| Crystal | Space group | Case | Theory | Result |
|---|---|---|---|---|
| ScIn2N3 | P-3m1 | Ti substituting for Sc, 1 in 4 | DFT-r2SCAN | lattice constant a 3.258 Å; lattice constant c 7.901 Å; mean distance from the doped site to its 6 nearest neighbours 2.227 Å; change in volume per atom -0.751 % |
| dizirconium carbide (Zr2C) | P-3m1 | substitutional Ti impurity at the Zr site, 25% Ti | DFT-r2SCAN | lattice constant a 3.273 Å; lattice constant c 5.323 Å; mean distance from the doped site to its 3 nearest neighbours 2.164 Å; change in volume per atom -5.801 % |
| AgSn5 | Cmmm | - | DFT-r2SCAN | lattice constant a 5.077 Å; lattice constant b 14.42 Å; lattice constant c 4.201 Å; density 7.575 g/cm³; mean distance to the nearest neighbour 3.117 Å; shortest distance between two atoms 3.025 Å |
| FeRh4ZnSn2 | P4/mmm | - | DFT-PBEsol | lattice constant a 4.165 Å; lattice constant c 6.792 Å; density 10.86 g/cm³; mean distance to the nearest neighbour 2.681 Å; mean distance from Sn to its 12 nearest neighbours 2.773 Å |
| PdAl5 | I4/mcm | substitutional Cd impurity at the Al site (9-fold site), 1 in 40 | DFT-r2SCAN | lattice constant a 6.385 Å; lattice constant c 9.944 Å; mean distance from the doped site to its 9 nearest neighbours 2.856 Å; change in volume per atom 0.609 % |
| AuAg8In3 | P3m1 | Ni substituting for Ag (site 7 of 8), 1 in 32 | DFT-r2SCAN | lattice constant a 3.044 Å; lattice constant c 27.97 Å; mean distance from the doped site to its 12 nearest neighbours 2.923 Å; change in volume per atom -0.758 % |
| SrHfZr2N4 | R3m | substitutional Mo impurity at the Zr site (site 2 of 2), 1 in 8 | DFT-r2SCAN | lattice constant a 3.279 Å; lattice constant c 33.41 Å; mean distance from the doped site to its 6 nearest neighbours 2.310 Å; change in volume per atom -0.995 % |
| MgZrPd2 | - | film with its surfaces parallel to the (110) planes, about 9 Å thick | DFT-PBEsol | lattice constant a 4.578 Å; lattice constant b 6.475 Å; mean distance to the nearest neighbour 2.706 Å; height between the outermost atoms 7.100 Å |
| TiTa4NbC6 | Pmm2 | - | DFT-r2SCAN | lattice constant a 3.143 Å; lattice constant b 4.450 Å; lattice constant c 9.423 Å |
| Ge4SSe3 | Pc | substitutional Cl impurity at the Se site (site 2 of 3), 1 in 12 | r²SCAN+rVV10 | lattice constant a 5.784 Å; lattice constant b 11.00 Å; lattice constant c 5.771 Å; mean distance from the doped site to its 3 nearest neighbours 2.780 Å; change in volume per atom -1.944 % |
| NiPt | C2/m | substitutional Co impurity at the Ni site (next to 4 Ni and 8 Pt), 1 in 16 | DFT-r2SCAN | lattice constant a 5.334 Å; lattice constant b 5.329 Å; lattice constant c 7.879 Å; mean distance from the doped site to its 12 nearest neighbours 2.655 Å; change in volume per atom 0.271 % |
| L12 TiIr3 | Pm-3m | substitutional Mn impurity at the Ir site, 1 in 24 | DFT-r2SCAN | lattice constant a 3.851 Å; mean distance from the doped site to its 12 nearest neighbours 2.729 Å; change in volume per atom -0.021 % |
| Au3CuIn2 | P4mm | Pb substituting for In (next to 6 Au and 4 Cu), 1 in 8 | DFT-r2SCAN | lattice constant a 3.650 Å; lattice constant c 8.412 Å; mean distance from the doped site to its 10 nearest neighbours 2.962 Å; change in volume per atom 1.797 % |
| Ca2RhGeSn | C2/m | - | DFT-r2SCAN | lattice constant a 11.22 Å; lattice constant b 4.421 Å; lattice constant c 10.85 Å |
| Mg2ScWO6 | R3 | - | DFT-r2SCAN | lattice constant a 5.180 Å; lattice constant c 14.04 Å |
| VCr2Mn | I4/mmm | - | DFT-PBEsol | lattice constant a 3.996 Å; lattice constant c 11.32 Å; density 7.713 g/cm³; mean distance to the nearest neighbour 2.441 Å; shortest distance between two atoms 2.441 Å |